| crystal | system | functional | remark | result |
|---|---|---|---|---|
| clean Cu(111) | reaction SiMe2Cl2 → SiMe2Cl* + Cl* (SiMe2Cl2 = dichlorodimethylsilane), surface cell area 0.88 nm² | RPBE//r2SCAN+rVV10 | r2SCAN+rVV10 missed its lab check on barriers | energy barrier with respect to the adsorbed state 1.32 eV; transition-state energy referenced to the reactants at infinite separation 1.74 eV |
| MoCl<sub>5</sub>-reacted amorphous WO<sub>3</sub> (4.1 OH/nm², tungsten native-oxide model), i.e. after O-H* + MoCl<sub>5</sub> → O-MoCl<sub>4</sub>* + HCl | reaction MoCl4* + H2 → MoHCl3* + HCl, at a gas pressure of 10 Pa, in a 1.46 nm² simulation cell | transition-state theory on optB88-vdW//r2SCAN+rVV10 | not checked against measurements; one patch of a glass that a learned potential made; the precursor's own reaction is doubtful | Arrhenius E<sub>a</sub> of the reaction from the adsorbed state at 250 °C 1.04 eV; log10(k/s⁻¹) from the adsorbed state at 250 °C -0.5; log10(k_−1/s⁻¹) for the reverse step at 250 °C 11.6; log10 of the reactive uptake coefficient at 250 °C -12.4 |
| pristine NiSi(010) in the Pnma setting, where b is the smallest lattice parameter | reaction MoCl5 → MoCl4* + Cl* at a full inhibitor layer of butanethiol (bound by BuSH → C4H9S* + H*; 4.4 per nm²), surface cell area 1.13 nm² | optB88-vdW//r2SCAN+rVV10 | not checked against measurements; the slab has a lower form | transition-state energy referenced to the reactants at infinite separation 0.06 eV |
| wurtzite CoO(0001) with 5.7 bridging OH per nm² (a model of native cobalt oxide) | bis(ethylcyclopentadienyl)ruthenium adsorbed on a full inhibitor layer of 3-hexyne (bound by hexyne + H* → C6H11*; 2.8 per nm²), less one molecule per cell,, surface cell area 1.40 nm² | transition-state theory on HSE06-D3(BJ)//r2SCAN+rVV10 | not checked against measurements; with estimated vibrations | Arrhenius E<sub>a</sub> for molecular desorption at 250 °C 0.81 eV; lg(k<sub>des</sub>/s⁻¹), molecular desorption, T = 150 °C 8.6; lg(k<sub>des</sub>/s⁻¹), molecular desorption, T = 250 °C 10.5; lg(k<sub>des</sub>/s⁻¹), molecular desorption, T = 350 °C 11.7 |
| clean Ru(0001) | reaction [C2H5S2]* + Ru(tmm)(CO)3 → [C2H5S2]Ru(tmm)(CO)2* + CO (Ru(tmm)(CO)3 = tricarbonyl(trimethylenemethane)ruthenium) at a full inhibitor layer of 1,2-ethanedithiol (bound by ethanedithiol → C2H5S2* + ½ H2; 3.2 per nm²), surface cell area 1.57 nm² | r2SCAN+rVV10 | - | atoms-in-molecules (AIM) charge of the reacting S atom at the transition state -0.36 e; atoms-in-molecules (AIM) charge of the reacting Ru atom at the transition state 0.84 e; atoms-in-molecules (AIM) charge of the reacting C atom at the transition state 0.55 e |
| clean TiN (100) facet | reaction RuCpEt(CO)2 → Ru(C5H5)Et(CO)* + CO* (RuCpEt(CO)2 = dicarbonyl(cyclopentadienyl)(ethyl)ruthenium) at a full inhibitor layer of acetylacetone (enol) (bound by Hacac → C5H7O2* + ½ H2; 3.4 per nm²), surface cell area 1.78 nm² | optB88-vdW//r2SCAN+rVV10 | not checked against measurements; from a constrained structure, not a true saddle; its electronic state is in doubt | energy barrier with respect to the adsorbed state 4.19 eV |
| methylated amorphous SiO2 (a model of SiOCH), with 2.8 Si-CH3 and 1.4 OH per nm² | reaction O-[C3H9Si]* + Al(iBu)3 → O-Al(iBu)2* + [C3H9Si]iBu (Al(iBu)3 = triisobutylaluminium) at a full inhibitor layer of (dimethylamino)trimethylsilane (bound by SiMe3(NMe2) + H* → SiC3H9* + C2H7N; 0.7 per nm²), 1.45 nm² cell, gas at 10 Pa | transition-state theory on optB88-vdW//r2SCAN+rVV10 | not checked against measurements; one patch of a glass that a learned potential made; the slab may have a lower form; with estimated vibrations | log10(k/s⁻¹) from the adsorbed state at 250 °C -7.2 |
| hydroxylated w-ZnO(0001) with 5.6 bridging OH nm⁻² | bis(ethylcyclopentadienyl)ruthenium adsorbed, surface cell area 1.08 nm² | optB88-vdW//r2SCAN+rVV10 | not checked against measurements; the polar slab has an unscreened field | molecular adsorption energy, E(surface + molecule) − E(surface) − E(molecule) -1.20 eV |
| bare amorphous Al2O3 | reaction RuCp2 → Ru(C5H5)* + C5H5* (RuCp2 = bis(cyclopentadienyl)ruthenium), 1.11 nm² cell, gas at 10 Pa | transition-state theory on HSE06-D3(BJ)//r2SCAN+rVV10 | r2SCAN+rVV10 missed its lab check on sticking probabilities; a lower path may exist; includes a rearrangement of the surface; one patch of a glass that a learned potential made; the product can fall back, so it assumes a further step that takes 1 s | log10(net TOF / s⁻¹) at 150 °C, without competing reactions -17.3; log10(net TOF / s⁻¹) at 250 °C, without competing reactions -15.3; log10(net TOF / s⁻¹) at 350 °C, without competing reactions -14.8; log10(net TOF / s⁻¹) at 450 °C, without competing reactions -14.5 |
| bare Pt(111) | reaction Hf(NMe2)4 → C8H23HfN4* + H* (by C-H scission; Hf(NMe2)4 = tetrakis(dimethylamido)hafnium) at a full inhibitor layer of butanal (bound by butanal → C4H7O* + ½ H2; 5.4 per nm²), 1.67 nm² cell, gas at 10 Pa | transition-state theory on r2SCAN+rVV10 | not checked against measurements; an unconfirmed saddle; the inhibitors move aside, over an unknown barrier; the reference layer relaxed to a lower form; with estimated vibrations | Arrhenius E<sub>a</sub> of the reaction from the adsorbed state at 250 °C 1.41 eV; log10 of the frequency factor for reaction of the adsorbed molecule in s⁻¹ at 250 °C 9.2; log10(k/s⁻¹) from the adsorbed state at 250 °C -4.4; log10 of the reactive uptake coefficient at 250 °C -18.5 |
| bare cubic TaN(100), distorted | tetrakis(dimethylamido)hafnium adsorbed on a full inhibitor layer of 3-hexyne (bound by hexyne → C6H9* + ½ H2; 3.2 per nm²), less one molecule per cell,, 1.54 nm² cell | r2SCAN+rVV10 | not checked against measurements; its electronic state is in doubt; the ideal slab's distortion is peculiar to this cell | molecular adsorption energy, E(surface + molecule) − E(surface) − E(molecule) -1.11 eV |
| OH-terminated a-MoO<sub>3</sub> (4.1 OH/nm²) as a model for molybdenum native oxide | reaction Ru(EtCp)2 → C14H17Ru* + H* (by C-H scission; Ru(EtCp)2 = bis(ethylcyclopentadienyl)ruthenium) at a full inhibitor layer of butylphosphonic acid (bound by BuPO3H2 + OH* → PC4H10O3* + H2O; 3.4 per nm²), less one molecule per cell,, surface cell area 1.46 nm² | HSE06-D3(BJ)//r2SCAN+rVV10 | not checked against measurements; its electronic state is in doubt; may be too low, as electrons probably enter the slab's coarsely sampled conduction band; one patch of a glass that a learned potential made; the reference layer relaxed to a lower form | energy of the adsorbed products relative to the separated reactants -0.17 eV |
| bare WC(0001), ending in W | reaction [C6H6N]* + Ru(tmm)(CO)3 → [C6H6N]Ru(tmm)(CO)2* + CO (Ru(tmm)(CO)3 = tricarbonyl(trimethylenemethane)ruthenium) at a full inhibitor layer of aniline (bound by aniline → C6H6N* + ½ H2; 3.4 per nm²), less one molecule per cell,, 0.88 nm² cell | optB88-vdW//r2SCAN+rVV10 | not checked against measurements; from a constrained structure, not a true saddle; the layer has a lower form | transition-state energy referenced to the reactants at infinite separation 0.71 eV; energy barrier with respect to the adsorbed state 2.42 eV |
| clean TiC (100) facet | reaction Hf(NMe2)4 → C8H23HfN4* + H* (by C-H scission; Hf(NMe2)4 = tetrakis(dimethylamido)hafnium) at a full inhibitor layer of butanethiol (bound by BuSH → C4H9S* + H*; 2.5 per nm²), surface cell area 1.21 nm² | optB88-vdW//r2SCAN+rVV10 | not checked against measurements; an unconfirmed saddle | transition-state energy referenced to the reactants at infinite separation -0.06 eV; energy barrier with respect to the adsorbed state 1.14 eV; shift of the transition-state energy by the inhibitor, inhibited less uninhibited surface, each at its best site 1.31 eV |
| a-Ta<sub>2</sub>O<sub>5</sub> with a surface OH coverage of 4.7 per nm² | reaction Mo(MeCp)(CO)2(NO) → Mo(MeCp)(CO)(NO)* + CO (Mo(MeCp)(CO)2(NO) = dicarbonyl(methylcyclopentadienyl)(nitrosyl)molybdenum), surface cell area 1.27 nm² | r2SCAN+rVV10 | one patch of a glass that a learned potential made; other bonds change too; the slab has a lower form | length of the Mo-O bond created by the reaction, measured in the product 2.13 angstrom |
| Si(100)-(2×1), with one NH2 and one H on each dimer, and every NH2 on the same side of the row | tetrakis(dimethylamido)hafnium adsorbed on a full inhibitor layer of butanethiol (bound by BuSH + NH2* → C4H9S* + NH3; 3.4 per nm²), less one molecule per cell,, 1.18 nm² cell, gas at 10 Pa | transition-state theory on HSE06-D3(BJ)//r2SCAN+rVV10 | not checked against measurements; with estimated vibrations | log10 of the fractional coverage of physisorbed or chemisorbed intact molecules in equilibrium with the gas at 250 °C, not counting reactions -7.7 |
| clean W(110) | reaction MoO2(acac)2 → C10H13MoO6* + H* (by C-H scission; MoO2(acac)2 = bis(acetylacetonato)dioxomolybdenum) at a full inhibitor layer of aniline (bound by aniline → C6H6N* + ½ H2; 2.7 per nm²), less one molecule per cell,, at a gas pressure of 10 Pa, in a 1.48 nm² simulation cell | transition-state theory on rev-vdW-DF2//r2SCAN+rVV10 | not checked against measurements; assumes that the H is carried off; with estimated vibrations | log10(net TOF / s⁻¹) at 150 °C, without competing reactions 2.2; log10(net TOF / s⁻¹) at 250 °C, without competing reactions 3.9; log10(net TOF / s⁻¹) at 350 °C, without competing reactions 4.1 |
| clean (111) face of CoSi<sub>2</sub> exposing a Si-Co-Si triple layer | reaction Ru(tmm)(CO)3 → Ru(tmm)(CO)2* + CO* (with further changes of bonds; Ru(tmm)(CO)3 = tricarbonyl(trimethylenemethane)ruthenium), surface cell area 1.10 nm² | RPBE//r2SCAN+rVV10 | r2SCAN+rVV10 missed its lab check on barriers; a higher saddle may lie on the way; a lower path may exist; a lower, reacted state exists; includes a rearrangement of the surface; the adsorbed molecule has a nearly broken bond | energy barrier with respect to the adsorbed state 0.82 eV |
| a-HfO<sub>2</sub> with a surface OH coverage of 6.7 per nm² | reaction O-H* + Hf(NEtMe)4 → O-Hf(NEtMe)3* + HNEtMe (Hf(NEtMe)4 = tetrakis(ethylmethylamido)hafnium) at a full inhibitor layer of ethanol (bound by EtOH + OH* → C2H5O* + H2O; 5.9 per nm²), at a gas pressure of 10 Pa, in a 1.19 nm² simulation cell | transition-state theory on rev-vdW-DF2//r2SCAN+rVV10 | not checked against measurements; a lower path may exist; crowded by its periodic images; from a constrained structure, not a true saddle; one patch of a glass that a learned potential made; with estimated vibrations | log10(k/s⁻¹) from the adsorbed state at 250 °C -44.2 |
| bare ruthenium(0001) versus amorphous Ta<sub>2</sub>O<sub>5</sub>, OH coverage 4.7 nm⁻² | initial uptake of (2,4-dimethylpentadienyl)(ethylcyclopentadienyl)ruthenium with no inhibitor, precursor supplied at 10 Pa | transition-state theory on optB88-vdW//r2SCAN+rVV10 (no better than guessing on published processes) | r2SCAN+rVV10 missed its lab check on sticking probabilities; first steps on ideal surfaces, not a film's selectivity; one patch of a glass that a learned potential made; the slab has a lower form; this approach missed its lab check on selectivity; uptake on Ru(0001) may be too high; uptake on Ta2O5 may be too low | lg of the substrate-to-substrate uptake rate ratio, Ru(0001) divided by Ta<sub>2</sub>O<sub>5</sub>, T = 250 °C 5.9; lg of the substrate-to-substrate uptake rate ratio, Ru(0001) divided by Ta<sub>2</sub>O<sub>5</sub>, T = 350 °C 4.7 |
| β-Si<sub>3</sub>N<sub>4</sub>(0001) surface terminated with 6.0 Si-H and 6.0 NH groups per nm² | MoF6 adsorbed, surface cell area 1.50 nm² | rev-vdW-DF2//r2SCAN+rVV10 | not checked against measurements; includes a rearrangement of the surface; the adsorbed molecule has a nearly broken bond | molecular adsorption energy, E(surface + molecule) − E(surface) − E(molecule) -1.17 eV |
| clean Rh(111) | reaction MoF6 → MoF5* + F*, surface cell area 0.99 nm² | rev-vdW-DF2//r2SCAN+rVV10 | not checked against measurements; its electronic state is in doubt; r2SCAN+rVV10's magnetism here may be an artefact | E(adsorbed products) − E(separated reactants), with the surface annealed -0.59 eV |
| Si0.5Ge0.5(100), with OH on each dimer's Si and H on its Ge, on alternate sides of the row | reaction O-[C3H9Si]* + MoO2Cl2 → O-MoOCl2(O[C3H9Si])* at a full inhibitor layer of (dimethylamino)trimethylsilane (bound by SiMe3(NMe2) + H* → SiC3H9* + C2H7N; 3.3 per nm²), less one molecule per cell,, 1.22 nm² cell, gas at 10 Pa | transition-state theory on r2SCAN+rVV10 | not checked against measurements; one random arrangement of the alloy; with estimated vibrations | log10 of the frequency factor for reaction of the adsorbed molecule in s⁻¹ at 400 °C 13.2; log10(k/s⁻¹) from the adsorbed state at 400 °C -0.2 |
| clean Mo(110) | reaction [C2H5S]* + Mo(CO)6 → [C2H5S]Mo(CO)5* + CO at a full inhibitor layer of ethanethiol (bound by EtSH → C2H5S* + ½ H2; 5.9 per nm²), less one molecule per cell,, at a gas pressure of 10 Pa, in a 1.54 nm² simulation cell | transition-state theory on rev-vdW-DF2//r2SCAN+rVV10 | not checked against measurements; from a constrained structure, not a true saddle; the separated products may be too high; with estimated vibrations | log10(net TOF / s⁻¹) at 150 °C, without competing reactions -15.0; log10(net TOF / s⁻¹) at 250 °C, without competing reactions -12.8; log10(net TOF / s⁻¹) at 350 °C, without competing reactions -11.3 |